r2SCAN run on SrNiC2 in Amm2 (remark: without LO-TO splitting) finished: ω_max(Γ) = 1518 cm⁻¹
r2SCAN run on KCu2NbS4 in Ama2 (remark: without LO-TO splitting) finished: ω_max(Γ) = 445 cm⁻¹
r²SCAN+rVV10 run on hexagonal BaTiSe3 (remark: has imaginary modes; without LO-TO splitting) finished: ω_max(Γ) = 356 cm⁻¹
r²SCAN+rVV10 run on TlBaAsS4 in P2_1/m (remark: without LO-TO splitting) finished: ω_max(Γ) = 430 cm⁻¹
r²SCAN+rVV10 run on Ba6TeS5 in C2/m (remark: without LO-TO splitting) finished: ω_max(Γ) = 222 cm⁻¹
r2SCAN run on BaSrZn2F8 in I-4 (remark: without LO-TO splitting) finished: ω_max(Γ) = 481 cm⁻¹
r2SCAN run on RbCr5S8 in C2/m (remark: without LO-TO splitting) finished: ω_max(Γ) = 376 cm⁻¹
r²SCAN+U run on CsFeF3 in C2/c (remark: without LO-TO splitting) finished: ω_max(Γ) = 473 cm⁻¹
r2SCAN run on ZnBe3Te4 in P-43m (remark: without LO-TO splitting) finished: ω_max(Γ) = 492 cm⁻¹
r2SCAN run on AlVO4 in C2/m (remark: without LO-TO splitting) finished: ω_max(Γ) = 981 cm⁻¹
r²SCAN+U run on Mn3(PO4)2 in P21/c (remark: without LO-TO splitting) finished: ω_max(Γ) = 1121 cm⁻¹
r²SCAN+U run on FeRhF6 in R-3 (remark: without LO-TO splitting) finished: ω_max(Γ) = 604 cm⁻¹
r2SCAN run on CaPdTeO6 in P-31c (remark: without LO-TO splitting) finished: ω_max(Γ) = 689 cm⁻¹
r2SCAN run on AgAuAl2O4 in P-6m2 (remark: without LO-TO splitting) finished: ω_max(Γ) = 802 cm⁻¹
r2SCAN run on Pt4SeS3 in P-4m2 (remark: without LO-TO splitting) finished: ω_max(Γ) = 460 cm⁻¹
r2SCAN run on Tb3Au3Sb4 in I-43d (remark: without LO-TO splitting) finished: ω_max(Γ) = 172 cm⁻¹
r2SCAN run on Hf4AlC3 in P6_3/mmc (remark: without LO-TO splitting) finished: ω_max(Γ) = 657 cm⁻¹
r2SCAN run on PtP2 in Pnnm (remark: without LO-TO splitting) finished: ω_max(Γ) = 502 cm⁻¹
r2SCAN run on Ge(SeO3)2 in Pa-3 (remark: without LO-TO splitting) finished: ω_max(Γ) = 873 cm⁻¹
r2SCAN run on β-LiUO2(AsO4) (remark: without LO-TO splitting) finished: ω_max(Γ) = 942 cm⁻¹
r2SCAN run on Mn3SnGe2 in P6/mmm (remark: without LO-TO splitting) finished: ω_max(Γ) = 291 cm⁻¹
r²SCAN+rVV10 run on orthorhombic CaBr2 (remark: without LO-TO splitting) finished: ω_max(Γ) = 216 cm⁻¹
r²SCAN+rVV10 run on Cs2Mn3Se4 in Ibam (remark: without LO-TO splitting) finished: ω_max(Γ) = 249 cm⁻¹
r2SCAN run on Cs4Mg3F10 in Cmce (remark: without LO-TO splitting) finished: ω_max(Γ) = 541 cm⁻¹